DFT results

Al2Au2STeSe2 (C2); MS0; ΔEf -0.52 eV per atom
ZrSi3CGe3 (R3m); r2SCAN; frequency of the lowest Γ-point optical mode (negative values denote imaginary frequencies) 56.58 cm⁻¹